Simulation summary

According to AM05, CoNiCu2 [Cm, no. 8] (remark: doubtful: it includes the strain energy of another functional's geometry) has a formation enthalpy of 0.1 eV atom⁻¹.